First-principles data

## CdI2-type SnSe2
HLE17 results
energy at which optical absorption first reaches 10 per micrometre: 1.762 eV
reflectivity at 589 nm: 34.24 %
n at 589 nm: 3.615
k (589 nm): 0.832
n at 193 nm: 1.672
k (193 nm): 2.617
experiment: refractive index 3.26 (at 589 nm, middle principal value)

## Ge6SiO8 (space group F-43m)
MS1 results
energy at which optical absorption first reaches 10 per micrometre: 3.659 eV
reflectivity at 589 nm: 14.33 %
n at 589 nm: 2.218
k (589 nm): 0.000
n at 193 nm: 2.083
k (193 nm): 1.310

## Li2SrPbAs2 (space group P-3m1), in the unit cell of Li2SrPbSb2
DFT (PBEsol) results
energy at which optical absorption first reaches 10 per micrometre: 0.937 eV
reflectivity at 589 nm: 62.96 %
n at 589 nm: 3.959
k (589 nm): 4.262
n at 193 nm: 0.993
k (193 nm): 1.914

## Cs2HgTe2 (space group I4/mmm)
DFT-LDA results
energy at which optical absorption first reaches 10 per micrometre: 2.772 eV
reflectivity at 589 nm: 18.08 %
n at 589 nm: 2.477
k (589 nm): 0.070
n at 193 nm: 1.267
k (193 nm): 1.298

## YSbO2F2 (space group P-4m2)
r2SCAN meta-GGA results
energy at which optical absorption first reaches 10 per micrometre: 3.508 eV
reflectivity at 589 nm: 16.13 %
n at 589 nm: 2.342
k (589 nm): 0.000
n at 193 nm: 2.253

## Mg5CdO6 (space group P-6m2)
PBE0-1/3 results
energy at which optical absorption first reaches 10 per micrometre: 6.079 eV
reflectivity at 589 nm: 5.781 %
n at 589 nm: 1.633
k (589 nm): 0.000
n at 193 nm: 1.794
k (193 nm): 0.205

## 2H-YCuO2 (space group P63/mmc)
r2SCAN meta-GGA results
energy at which optical absorption first reaches 10 per micrometre: 3.142 eV
reflectivity at 589 nm: 15.77 %
n at 589 nm: 2.317
k (589 nm): 0.000
n at 193 nm: 2.077

## Ba2AuTlO4 (space group P4/mmm)
rMGGAC results
energy at which optical absorption first reaches 10 per micrometre: 3.256 eV
reflectivity at 589 nm: 16.49 %
n at 589 nm: 2.367
k (589 nm): 0.023
n at 193 nm: 1.791
k (193 nm): 0.954

## NaBC (space group P63/mmc)
HSE06 hybrid DFT results
energy at which optical absorption first reaches 10 per micrometre: 2.223 eV
reflectivity at 589 nm: 30.08 %
n at 589 nm: 3.425
k (589 nm): 0.118
n at 193 nm: 1.947
k (193 nm): 0.258

## RbK2OCl (space group P4/mbm)
mBJ results
energy at which optical absorption first reaches 10 per micrometre: 6.078 eV
reflectivity at 589 nm: 3.933 %
n at 589 nm: 1.495
k (589 nm): 0.000
n at 193 nm: 1.653
k (193 nm): 0.192

## Li2TiF6 (space group Fm-3m)
B3PW91 results
energy at which optical absorption first reaches 10 per micrometre: 7.537 eV
reflectivity at 589 nm: 3.980 %
n at 589 nm: 1.498
k (589 nm): 0.000
n at 193 nm: 1.721
k (193 nm): 0.000

## ScCuO2 (space group C2/m)
r2SCAN meta-GGA results
energy at which optical absorption first reaches 10 per micrometre: 2.681 eV
reflectivity at 589 nm: 19.65 %
n at 589 nm: 2.592
k (589 nm): 0.000
n at 193 nm: 2.430
k (193 nm): 1.033

## ScSeCl (space group F-43m)
GW (G0W0 from PBE) results
energy at which optical absorption first reaches 10 per micrometre: 3.380 eV
reflectivity at 589 nm: 22.10 %
n at 589 nm: 2.774
k (589 nm): 0.000
n at 193 nm: 1.025
k (193 nm): 1.233

## Sr3La2O5Te (space group P4/mmm)
GW (G0W0 from HSE06) results
energy at which optical absorption first reaches 10 per micrometre: 4.383 eV
reflectivity at 589 nm: 12.85 %
n at 589 nm: 2.118
k (589 nm): 0.000
n at 193 nm: 2.677
k (193 nm): 1.219

## CdBiO2I (space group I4mm)
DSH results
energy at which optical absorption first reaches 10 per micrometre: 3.478 eV
reflectivity at 589 nm: 17.99 %
n at 589 nm: 2.473
k (589 nm): 0.000
n at 193 nm: 2.311
k (193 nm): 1.313

## InSb2O4Br (space group P4/mmm)
r2SCAN meta-GGA results
energy at which optical absorption first reaches 10 per micrometre: 3.143 eV
reflectivity at 589 nm: 20.67 %
n at 589 nm: 2.667
k (589 nm): 0.033
n at 193 nm: 1.796
k (193 nm): 2.138

## NaAgF2 (space group P63/mmc)
r2SCANh results
energy at which optical absorption first reaches 10 per micrometre: 5.601 eV
reflectivity at 589 nm: 5.211 %
n at 589 nm: 1.592
k (589 nm): 0.000
n at 193 nm: 1.842
k (193 nm): 0.420

## Sr2HfS4 (space group I4/mmm)
r2SCAN+rVV10 results
energy at which optical absorption first reaches 10 per micrometre: 2.479 eV
reflectivity at 589 nm: 24.65 %
n at 589 nm: 2.967
k (589 nm): 0.119
n at 193 nm: 2.132
k (193 nm): 1.367

## Sr2MgSe3 (space group Immm)
r2SCAN meta-GGA results
energy at which optical absorption first reaches 10 per micrometre: 3.645 eV
reflectivity at 589 nm: 17.92 %
n at 589 nm: 2.468
k (589 nm): 0.000
n at 193 nm: 2.460
k (193 nm): 1.806

## MgSn2S2Se (space group I4/mmm), in the unit cell of MgPb2S2Se
r2SCAN meta-GGA results
energy at which optical absorption first reaches 10 per micrometre: 1.818 eV
reflectivity at 589 nm: 43.98 %
n at 589 nm: 4.565
k (589 nm): 1.276
n at 193 nm: 1.487
k (193 nm): 1.742

## CaMg2NP (space group P4/mmm)
mTASK results
energy at which optical absorption first reaches 10 per micrometre: 2.843 eV
reflectivity at 589 nm: 21.88 %
n at 589 nm: 2.748
k (589 nm): 0.153
n at 193 nm: 2.122
k (193 nm): 1.879

## SrHgF4 (space group P4/mmm), in the unit cell of CaHgF4
r2SCAN meta-GGA results
energy at which optical absorption first reaches 10 per micrometre: 4.933 eV
reflectivity at 589 nm: 6.030 %
n at 589 nm: 1.651
k (589 nm): 0.000
n at 193 nm: 1.693
k (193 nm): 0.309

## Rb2NaAlCl6 (space group Fm-3m)
HSEsol results
energy at which optical absorption first reaches 10 per micrometre: 7.274 eV
reflectivity at 589 nm: 6.528 %
n at 589 nm: 1.686
k (589 nm): 0.000
n at 193 nm: 1.969
k (193 nm): 0.066

## BaHfIrAl (space group F-43m)
r2SCAN meta-GGA results
energy at which optical absorption first reaches 10 per micrometre: 0.989 eV
reflectivity at 589 nm: 60.79 %
n at 589 nm: 4.680
k (589 nm): 3.934

## Rb2KIrO6 (space group Fm-3m)
GW (G0W0 from r2SCAN) results
energy at which optical absorption first reaches 10 per micrometre: 2.861 eV
reflectivity at 589 nm: 21.50 %
n at 589 nm: 2.729
k (589 nm): 0.010
n at 193 nm: 1.434
k (193 nm): 0.000

## RbLiO (space group F-43m)
r2SCAN meta-GGA results
energy at which optical absorption first reaches 10 per micrometre: 3.392 eV
reflectivity at 589 nm: 10.19 %
n at 589 nm: 1.938
k (589 nm): 0.000
n at 193 nm: 1.988
k (193 nm): 0.389

## KYS2 (space group P-3m1), in the unit cell of KBiS2
r2SCAN meta-GGA results
energy at which optical absorption first reaches 10 per micrometre: 3.687 eV
reflectivity at 589 nm: 15.44 %
n at 589 nm: 2.294
k (589 nm): 0.000
n at 193 nm: 2.325
k (193 nm): 1.740

## YAgF4 (space group P4/mmm), on the lattice of LaAgF4
r2SCAN meta-GGA results
energy at which optical absorption first reaches 10 per micrometre: 5.908 eV
reflectivity at 589 nm: 5.084 %
n at 589 nm: 1.582
k (589 nm): 0.000
n at 193 nm: 1.807
k (193 nm): 0.208

## CaMg2NBi (space group P4/mmm)
mTASK results
energy at which optical absorption first reaches 10 per micrometre: 2.072 eV
reflectivity at 589 nm: 27.68 %
n at 589 nm: 3.138
k (589 nm): 0.484
n at 193 nm: 1.565
k (193 nm): 2.154

## LiRhSe2 (space group R-3m)
HSE06 hybrid DFT results
energy at which optical absorption first reaches 10 per micrometre: 2.047 eV
reflectivity at 589 nm: 43.51 %
n at 589 nm: 4.776
k (589 nm): 0.673
n at 193 nm: 1.999
k (193 nm): 0.917

## SrMgAlNbO6 (space group F-43m)
HSE06 hybrid DFT results
energy at which optical absorption first reaches 10 per micrometre: 5.252 eV
reflectivity at 589 nm: 11.52 %
n at 589 nm: 2.027
k (589 nm): 0.000
n at 193 nm: 2.170
k (193 nm): 1.542

## CsNaMgSe2 (space group I-4m2)
AM05 results
energy at which optical absorption first reaches 10 per micrometre: 3.334 eV
reflectivity at 589 nm: 16.76 %
n at 589 nm: 2.386
k (589 nm): 0.001
n at 193 nm: 1.851
k (193 nm): 1.609